Computed values

formula & symmetry & method & result \\
\hline
AgPtPd2 & P4/mmm & DFT (r2SCAN) & mass per unit volume 13.81 g/cm³; DOS(E_F) 1.015 per eV per atom \\
Ba3SrTa2O9 & P-3m1 & DFT (r2SCAN) & electronic dielectric permittivity ε_el (r2SCAN meta-GGA) 4.10 \\